Calculated properties

crystal	system	functional	remark	result
the reaction CH3C(CH)CC(CH2)CH3* → CH3C(CH)CC(CH)CH3* + H* on Ru(10-11)	-	harmonic transition-state theory on optB88-vdW//rev-vdW-DF2	the same calculation in rev-vdW-DF2 missed its lab check on barriers	log10 k_f(200 °C) in s⁻¹ 9.7; log10 k_f(300 °C) in s⁻¹ 10.4; log10 k_f(400 °C) in s⁻¹ 10.9; log₁₀(k_−1/s⁻¹), reverse step, per site with θ = 1 for each reacting adsorbate, T = 300 °C 6.2
reaction MoO2(acac)2* + H* → MoO2(acac)* + Hacac* on Mo(110) precovered with 9.1 H per nm²	1.75 nm² cell, Hacac: acetylacetone (enol), acac: acetylacetonate	harmonic transition-state theory on rev-vdW-DF2	this method missed its lab check on clean surfaces' barriers; the barrier may be too high, as the path starts above the reactants' lowest state; the barrier may be too low, as DFT didn't follow the whole path; a lower path may have been missed; DFT didn't follow the whole path; may be too fast, as any rise to the separated fragments isn't counted	log10 of the site-normalized forward rate constant in s⁻¹ at unit coverages, 200 °C -11.1; log10 of the site-normalized forward rate constant in s⁻¹ at unit coverages, 300 °C -7.0; log10 of the site-normalized forward rate constant in s⁻¹ at unit coverages, 400 °C -4.2
the reaction RhCp(CO)2* + O* → Rh(cyclo[CCHCHCHCH])(CO)2* + OH* on Rh(111) precovered with 5.1 O per nm²	1.57 nm² cell	harmonic transition-state theory on optB88-vdW//rev-vdW-DF2	the same calculation in rev-vdW-DF2 missed its lab check on clean surfaces' barriers; may be too fast, as any rise to the separated fragments isn't counted	log10 of the site-normalized forward rate constant in s⁻¹ at unit coverages, 200 °C -4.8; log10 of the site-normalized forward rate constant in s⁻¹ at unit coverages, 300 °C -1.7; log10 of the site-normalized forward rate constant in s⁻¹ at unit coverages, 400 °C 0.5
CHCHCHCHC* → CHCHCHC* + CH* on Ir(111)	-	harmonic transition-state theory on rev-vdW-DF2	this method missed its lab check on barriers	log10 k_f(200 °C) in s⁻¹ 2.0; log10 k_f(300 °C) in s⁻¹ 4.0; log10 k_f(400 °C) in s⁻¹ 5.5; log₁₀(k_−1/s⁻¹), reverse step, per site with θ = 1 for each reacting adsorbate, T = 300 °C 2.7